Simulation summary

With r2SCAN, we obtain for Ga on As's site near the interface of Al2O3 on As-terminated GaAs(001) (3.4 Å into the GaAs from interface 2, the lower As-terminated (001) face of GaAs against Al2O3, at a site bonded to 4 Ga) (remark: one site in one model; shallow levels aren't counted) a stable charge with the Fermi level at the VBM of GaAs of 0.00 e and a stable charge with the Fermi level at the CBM of GaAs of -2 e.